Calculated properties

We ran HSE06-D3(BJ)//r²SCAN+rVV10 with a ωB97M-V cluster correction on the reaction N-H* + AlH3(NEtMe2) → N-AlH2(NEtMe2)* + H2 (first ligand exchange) on β-Si3N4(0001) slab with 6.0 NH2 and 6.0 NH surface sites per nm² (1.50 nm² supercell) (remark: not checked against measurements; includes a rearrangement after desorption) and found that its energy required to desorb the gaseous product is -0.23 eV.
When the transition state of the gas-phase ligand exchange Ru(EtCp)(dmpd) + AlCl3 → Ru(dmpd)Cl + Al(EtCp)Cl2 (singlet path, step 1 of 2; dmpd: 2,4-dimethylpentadienyl) is calculated with ωB97X-D3(BJ), the Ru–C distance (bond broken in the reaction) is 2.15 angstrom, the Ru-C MBO (bond broken on reaction) is 1.48, the Al–Cl distance (bond broken in the reaction) is 2.16 angstrom, the Al-Cl MBO (bond broken on reaction) is 0.88, the r_Ru–Cl (bond formed during the reaction) is 2.82 angstrom and the bond order (Mayer) of the Ru–Cl bond formed on going from reactants to products is 0.26.
When an O vacancy with added H near the interface of orthorhombic HfO2(100) on amorphous SiO2 (0.3 Å into the orthorhombic HfO2 from interface 1) is calculated with DFT-r2SCAN (remark: one site in one model; a metastable level in HSE06; the passivant doesn't stay bonded at the defect; its depth differs with its charge; the same calculation in HSE06 missed its lab check), the (+3/+2) charge transition level above the VBM of orthorhombic HfO2 is 4.19 eV, the (+2/+1) charge transition level above the VBM of orthorhombic HfO2 is 0.96 eV and the (+1/0) charge transition level above the VBM of orthorhombic HfO2 is 4.12 eV.
We ran DFT-HSE06 on a Pd atom occupying a Mg lattice site (PdMg) in rock-salt MgO (charge -1, spin 1/2, about D4h symmetry, nucleus: O with 5 Mg at 1.92 to 2.08 Å and 1 Pd at 2.38 Å, 2.38 Å from the atom with the most spin, mean of 2 alike) and found that its smallest-magnitude principal value of the ¹⁷O hyperfine tensor is 7.64 MHz, its intermediate-magnitude principal value of the ¹⁷O hyperfine tensor is 7.64 MHz, its ¹⁷O A-tensor eigenvalue of largest magnitude is 7.76 MHz and its core contribution to the ¹⁷O Fermi contact term is -0.65 MHz.
When Si on Al's site next to a vacancy of Al in wurtzite AlN (P63mc) (charge -1, spin 1/2, about C1 symmetry, nucleus: Al with 4 N at 1.86 to 1.89 Å, 1.88 Å from the atom with the most spin) is calculated with DD-PBE0 on HSE06 geometries (remark: the isotropic part lacks core polarization), the isotropic hyperfine parameter a for ²⁷Al is -25.7 MHz and the b(²⁷Al) = (A_∥ − A_iso)/2 is 1.35 MHz.
When the metathesis reaction Hf(CH3O)4(g) + SiH3N(CH3)2(g) → Hf(N(CH3)2)(CH3O)3(g) + SiH3OCH3(g) is calculated with PBE0-D3(BJ)//ωB97X-D3(BJ) (remark: not checked against measurements), the heat of reaction ΔH at 298 K is 31.7 kJ mol⁻¹.
When Nb-site Ar impurity at the screw dislocation (b = 1/2⟨111⟩) in Nb (#229) (1/2⟨111⟩ dislocation, line along ⟨111⟩, one defect every 8.5 Å along the dislocation) is calculated with DFT-PBEsol (remark: the same calculation in r2SCAN missed its lab check in other metals), the defect–dislocation binding energy, positive for attraction is 0.57 eV.
When GB diffusion of Mg in the Σ5 (210)[001] symmetric tilt GB of fcc Ir is calculated with DFT-PBEsol (remark: the same calculation in r2SCAN missed its lab check), the relative energy of substitutional Mg, referenced to the most stable Mg state there is 0.00 eV, the energy of the Mg–vacancy complex on Ir sites above the most stable Mg configuration there is 0.77 eV and the Mg interstitial(cy) energy relative to the Mg ground-state configuration there is 1.79 eV.
When the reaction Ta(CH2)* → Ta* + CH2* on N-terminated ε-TaN(10-11) is calculated with harmonic transition-state theory on r²SCAN+rVV10//rev-vdW-DF2 (remark: the same calculation in rev-vdW-DF2 missed its lab check on barriers), the log10 k_f(200 °C) in s⁻¹ is 3.5, the log10 k_f(300 °C) in s⁻¹ is 5.1, the log10 k_f(400 °C) in s⁻¹ is 6.3 and the log10 of the reverse rate constant in s⁻¹ at 300 °C, per site at unit coverages is 9.5.
When tetragonal P42/nmc Hf0.5Zr0.5O2 with Be substituting 3.12% of the cation sites and charge-compensating vacancies on 1.56% of the O sites (on a (001) polar-phase template at 0% epitaxial strain, in its own energetically favored orientation, one Zr16Hf15BeO63 quasirandom configuration) is calculated with DFT (LDA) (remark: the same calculation in r2SCAN+rVV10 missed its lab check; the tetragonal cell is distorted, and is tetragonal only on average), the ΔE vs. polar Pca21 film is 12.0 meV per formula unit.
We ran rev-vdW-DF2 on the cyclic surface species cyclo[CH2CH2CH2CH2CH2] on the mixed cobalt/silicon-terminated CoSi2(110) face (remark: this method missed its lab check on binding energies) and found that its ΔG of adsorption at 200 °C and a pressure of 10 Pa, harmonic adsorbate model is 0.63 eV, its ΔG of adsorption at 300 °C and a pressure of 10 Pa, harmonic adsorbate model is 0.86 eV and its ΔG of adsorption at 400 °C and a pressure of 10 Pa, harmonic adsorbate model is 1.09 eV.
When a C atom (bonded to H, 2 C and Hf; one of 8 alike) of intact adsorbed Hf(MeCp)2Me(OMe) on hydroxylated (-111) surface of monoclinic ZrO2 with 4.5 bridging OH groups per nm² (adsorbate coverage of 0.75 per nm²) is calculated with HSE06 ΔSCF on r²SCAN+rVV10 geometries (remark: its lab check passed, but had no case like this), the C 1s core-level binding energy (CLBE, from the surface's pre-adsorption vacuum level, aligned to one measured peak) is 289.21 eV.
When an interstitial N atom (N_i) in alpha-CaF2 (in the most stable geometry along its diffusion pathway) is calculated with DFT-r2SCAN (remark: a rival form or path lies close; the supercell may bias an open shell's anisotropy; not checked against measurements), the lowest principal value of the elastic dipole tensor for q = -1, E_F = E_VBM (positive = expansive) is 4.1 eV, the intermediate principal value of the elastic dipole tensor (positive = expansive) for charge state -1, Fermi level at the VBM is 8.7 eV and the P_max(q = -1, E_F = E_VBM), largest eigenvalue of the elastic dipole tensor (positive = expansion) is 9.4 eV.
We ran PBE0-D3(BJ)//ωB97X-D3(BJ) on gaseous Cr(CO)5(NCMe) (name: (acetonitrile)pentacarbonylchromium) (remark: not checked against measurements; the ion may have a lower form) and found that its EA (adiabatic, anion made up of loosely associated fragments) is 1.27 eV.
When the aqueous cleavage of the Sn-O bond of Sn(OH)F2-OSn(OH)3 (a cluster model of SnO2) by OH⁻ (3 further explicit waters, etchant at 1 mol/L, hydrolysis) is calculated with ωB97M-V/SMD//B3LYP-D4 (remark: this method missed its lab check; the change with temperature is unreliable; the metal has fewer neighbors than in many solids, so may react far more easily than its film; the metal may hold too few waters; ωB97M-V's barriers on metals are below measured ones; forms with a further bridge, which can be much lower, were left out), the Gibbs free energy barrier at 80 °C (largest rise from the reactants or any preceding minimum) is 53.9 kJ mol⁻¹ and the lg(k/s⁻¹) per bond from Eyring theory at 80 °C and c(etchant) = 1 mol/L is 4.9.
When Mg on C's site next to a vacancy of C in C (Fd-3m) (in its lowest form at each charge) is calculated with DFT-HSE06 (remark: the spin is unsure), the lowest principal value of the elastic dipole tensor for q = -1, E_F = E_VBM (positive = expansive) is 6.2 eV, the intermediate principal value of the elastic dipole tensor (positive = expansive) for charge state -1, Fermi level at the VBM is 17.8 eV and the P_max(q = -1, E_F = E_VBM), largest eigenvalue of the elastic dipole tensor (positive = expansion) is 30.4 eV.
We ran harmonic transition-state theory on r²SCAN+rVV10//rev-vdW-DF2 on the reaction NH3* + I* → NH2* + HI* on Al-terminated NiAl(100) (remark: the same calculation in rev-vdW-DF2 missed its lab check on barriers; no saddle, and the path may rise further) and found that its common logarithm of the rate constant of the forward reaction in s⁻¹ per site, at 200 °C and unit coverages is -7.9, its common logarithm of the rate constant of the forward reaction in s⁻¹ per site, at 300 °C and unit coverages is -4.1, its common logarithm of the rate constant of the forward reaction in s⁻¹ per site, at 400 °C and unit coverages is -1.4 and its log10 of the reverse rate constant in s⁻¹ at 300 °C, per site at unit coverages is 8.9.
When an N atom (in H3N2; bonded to 2 H and N, and to Ni of the surface) of the adsorbed product of the step N2H4 → NHNH2* + H* (N2H4 dissociates at a bond to H) on clean (111) surface of nickel (adsorbate coverage of 1.20 per nm²) is calculated with r²SCAN+rVV10 (remark: the product may have lower forms), the N-H bond distance is 1.02 angstrom, the internuclear distance of the nitrogen-nitrogen bond is 1.45 angstrom, the adsorbate–surface N–Ni bond length is 1.99 angstrom and the height relative to the topmost heavy atom of the surface before adsorption is 2.0 angstrom.
We ran DFT-r2SCAN on an O atom (bonded to 2 In and 1 Zn; 2.79 Å from the defect) at an O vacancy (charge 0; the missing O was bonded to 2 In and 1 Zn; nearest metals In at 1.6 Å, Zn at 1.6 Å, In at 2.1 Å, Zn at 2.9 Å and Zn at 3.2 Å) in amorphous InZnO_x (In/Zn = 1/2) (remark: such values missed their lab check; a learned potential made the glass) and found that its oxygen-17 quadrupolar coupling C_Q is 4.31 MHz and its η (EFG) is 0.66.
We ran DFT-HSE06 on In on Ga's site next to Zn on Ga's site in β-Ga2O3 (C2/m) (charge 0, spin 1/2, on the Ga site with 4 O at a mean 1.84 Å and the Ga site with 6 O at a mean 2.00 Å, about Cs symmetry, nucleus: O with 2 Ga at 1.80 to 1.88 Å and 1 Zn at 1.88 Å, 2.98 Å from the atom with the most spin, mean of 2 alike) and found that its Fermi contact hyperfine coupling a_iso of ¹⁷O is -2.59 MHz, its ¹⁷O dipolar hyperfine coupling T (A∥ = a_iso + 2T) is -3.68 MHz, its ¹⁷O quadrupole coupling constant is 6.22 MHz, its quadrupole asymmetry parameter is 0.42, its ∫(ρ↑ − ρ↓) dV over the atom's Voronoi cell is 0.019 electrons and its p-orbital spin population in the atom's PAW sphere is 0.017 electrons.
We ran r²SCAN+rVV10 on an interstitial Ti atom (Ti_i) in orthorhombic Sb2S3 (remark: this charge state isn't settled) and found that its nearest-neighbour Ti–S distance, charge state +4 is 2.29 angstrom, its nearest-neighbour Ti–S distance, charge state +3 is 2.33 angstrom, its nearest-neighbour Ti–S distance, charge state -3 is 2.27 angstrom and its nearest-neighbour Ti–S distance, charge state -4 is 2.30 angstrom.
We ran harmonic transition-state theory on RPBE//rev-vdW-DF2 on the reaction Si3H8* → SiH3SiHSiH3* + H* on Si-terminated tetragonal MoSi2(112) precovered with 3.6 (Cp) per nm² (surface cell area 1.65 nm²) (remark: the barrier may be too high, as the path starts above the reactants' lowest state; the layer rearranges into a higher form than its reference, and a lower one may exist; the search may have missed a lower arrangement of the layer) and found that its log10(s_r) at 300 °C, with s_r the reactive sticking coefficient without blocking by the layer is -28.4.
We ran RPBE on r²SCAN geometries on Ta diffusion via vacancies in palladium silicide Pd2Si (#189) (substituting for Pd, as a complex with a vacant Pd site) (remark: not checked against measurements) and found that its solute–vacancy binding energy (positive = attractive) is 0.07 eV.
When the Ti-O pair (Ti_Hf–O_i) in m-HfO2 (charge +1, spin 1/2, about C1 symmetry, nucleus: Ti with 7 O at 1.88 to 2.28 Å, part of the defect, 2.96 Å from the atom with the most spin) is calculated with DD-PBE0 on HSE06 geometries, the ∫(ρ↑ − ρ↓) dV over the atom's Voronoi cell is -0.005 electrons.